Simulation summary

Formula	Space group	System	Method	Remark	Result	measured
Au3BiSe4	C2/m	-	r²SCAN	-	mass density 9.782 g cm⁻³; mean NN distance 2.621 Å; length of lattice vector a 10.80 Å; b-axis lattice constant 8.057 Å; unit cell dimension c 4.356 Å; lattice parameter β (conventional cell) 91.69 deg	-
Hf2WSe3Te3	P3m1, trigonal	-	r2SCAN+rVV10	-	mass density 8.181 g cm⁻³; mean NN distance 2.711 Å; length of lattice vector a 3.724 Å; average of the 6 shortest interatomic distances from the W site 2.758 Å	-
C8H10INO	P-1	-	HSE06+D3	-	mass density 1.977 g cm⁻³; mean NN distance 1.184 Å; length of lattice vector a 5.094 Å; b-axis lattice constant 9.293 Å; unit cell dimension c 9.974 Å; average of the 2 shortest interatomic distances from the I site 2.529 Å	-
Hf2Si	P-62m	-	r²SCAN	-	mass density 11.30 g cm⁻³; mean NN distance 2.740 Å; length of lattice vector a 7.262 Å; unit cell dimension c 3.717 Å; minimum pair distance r_min around Hf sites 2.627 Å	Hf2Si (tetragonal, I4/mcm): density = 11.7 g/cm³ (calculated from lattice constants)
TaNi3	P63/mmc	-	r²SCAN	-	mass density 12.37 g cm⁻³; mean NN distance 2.500 Å; length of lattice vector a 5.087 Å; unit cell dimension c 4.277 Å; average of the 12 shortest interatomic distances from the Ni site 2.566 Å	-
intermetallic RhMn	Pm-3m, cubic	-	PBEsol	not the ground state; doubtful: the cell's symmetry or starting geometry may have kept it from a lower structure	mass density 9.860 g cm⁻³; mean NN distance 2.585 Å; length of lattice vector a 2.985 Å; average of the 12 shortest interatomic distances from the Rh site 2.718 Å	a = 3.051 Å (CsCl type (B2), X-ray diffraction)
intermetallic HfTa4Fe	C2/m, monoclinic	-	r²SCAN	-	mass density 15.16 g cm⁻³; mean NN distance 2.755 Å; length of lattice vector a 10.15 Å; b-axis lattice constant 3.235 Å; unit cell dimension c 6.815 Å; lattice parameter β (conventional cell) 110.2 deg	-
intermetallic ScCu4Cd	F-43m, cubic	-	r²SCAN	-	mass density 7.996 g cm⁻³; mean NN distance 2.611 Å; length of lattice vector a 6.992 Å; average of the 16 shortest interatomic distances from the Sc site 2.931 Å	-
In2Ga3AlAs6	P1	C2 order with 43% unlike pairs	r²SCAN	-	mass density 5.160 g cm⁻³; mean NN distance 2.491 Å	-
intermetallic Pd3Au2In2	C2/m, monoclinic	-	PBEsol	-	mass density 13.40 g cm⁻³; mean NN distance 2.739 Å; length of lattice vector a 8.486 Å; b-axis lattice constant 4.208 Å; unit cell dimension c 6.741 Å; lattice parameter β (conventional cell) 103.9 deg	-
lead zinc sulfide (Pb3Zn4S7)	Cm, monoclinic	-	HSE06	-	mass density 5.184 g cm⁻³; mean NN distance 2.426 Å; length of lattice vector a 13.27 Å; b-axis lattice constant 3.966 Å; unit cell dimension c 13.49 Å; lattice parameter β (conventional cell) 90.58 deg	-
Na2Li2TiS2O2	C2/m	-	HSE06	-	mass density 2.729 g cm⁻³; mean NN distance 2.121 Å; length of lattice vector a 11.77 Å; b-axis lattice constant 3.245 Å; unit cell dimension c 8.116 Å; lattice parameter β (conventional cell) 126.8 deg	-
LiNCO	R3m, rhombohedral	-	r²SCAN	-	mass density 1.888 g cm⁻³; mean NN distance 1.431 Å; length of lattice vector a 3.236 Å; unit cell dimension c 14.25 Å; average of the 6 shortest interatomic distances from the Li site 2.210 Å	-
intermetallic Co5Pt2	C2/m, monoclinic	-	PBEsol	-	mass density 13.58 g cm⁻³; mean NN distance 2.529 Å; length of lattice vector a 8.131 Å; b-axis lattice constant 3.611 Å; unit cell dimension c 5.767 Å; lattice parameter β (conventional cell) 98.44 deg	-
Pt6Te5S	R32, rhombohedral	-	PBEsol	-	mass density 12.36 g cm⁻³; mean NN distance 2.725 Å; length of lattice vector a 7.192 Å; unit cell dimension c 16.57 Å; average of the 8 shortest interatomic distances from the Pt site 2.766 Å	-
intermetallic Ir7Ni5	Pmm2, orthorhombic	-	PBEsol	-	mass density 17.87 g cm⁻³; mean NN distance 2.555 Å; length of lattice vector a 2.668 Å; b-axis lattice constant 7.895 Å; unit cell dimension c 7.232 Å; average of the 12 shortest interatomic distances from the Ir site 2.632 Å	-